Simulation summary

When the (10-10) surface plane of hexagonal KAg<sub>2</sub> [P6<sub>3</sub>/mmc, hexagonal] (film thickness 14.9 Å) is calculated with DFT-PBEsol, the density of states within about 0.2 eV of the Fermi energy is 0.304 states/eV per atom.
When YCu3Ga2 [P63/mmc] is calculated with PET-OMAD-S (machine-learned potential), the bulk elastic modulus is 96 GPa.
When the (010) surface plane of orthorhombic LaIrAl [Pnma, orthorhombic] (film thickness 8.5 Å) is calculated with DFT-HSE06, the density of states within about 0.2 eV of the Fermi energy is 0.449 states/eV per atom.
We ran DFT-r2SCAN on TiMo2NbSe8 [Pmm2] and found that its density of states within about 0.4 eV of the Fermi energy is 0.546 states/eV per atom.
We ran r2SCAN+D3(BJ) on a substitutional phosphorus impurity at the sulfur site (P<sub>S</sub>) (site 3 of 3) in monoclinic CdZn<sub>3</sub>S<sub>3</sub>Te [Cm, monoclinic] (1 in every 12 substituted) and found that its substitution energy E<sub>sub</sub> is 1.6 eV.
We ran DFT-PBEsol on a (110) surface slab of Cs<sub>2</sub>LiFeCl<sub>6</sub> (thickness of about 14 Å, with substitution of the outermost Cl by Br) and found that its ionization potential is 5.8 eV.
We ran DFT-r2SCAN on monoclinic Y<sub>2</sub>IrSi [C2, monoclinic] and found that its density of states within about 0.4 eV of the Fermi energy is 0.669 states/eV per atom.
We ran r2SCAN+SOC on Cu substituting for Ge in Hf2Ge [I4/mcm] (1 in 8) (remark: doubtful: it includes the strain energy of another functional's geometry) and found that its substitution energy E<sub>sub</sub> is 2.0 eV.